Simulation summary

With r²SCAN+rVV10, we obtain for a surface Si atom (bonded to 3 Ge, and to O of the adsorbate; 0.5 Å below the adsorbate-free surface's top heavy atom) beside intact adsorbed MoO2Cl2 on uncovered (100) face of Si0.5Ge0.5, reconstructed into asymmetric dimers with primitive (2×2) periodicity (surface coverage 0.82 nm⁻²) (remark: one random arrangement of the alloy; at best metastable, as a reacted form is lower) a shortest bond length Si-Ge of 2.41 Å, a longest bond length Si-Ge of 2.50 Å and a bond length Si-O (to the adsorbate) of 1.73 Å.